CCSD(T)//ωB97X-D3(BJ) gives the gas-phase ion-pair formation e⁻ + SnH2(PH3) → SnH(PH3)⁺ + H⁻ + e⁻ (remark: not checked against measurements) a thermochemical threshold energy at 0 K of 8.37 eV.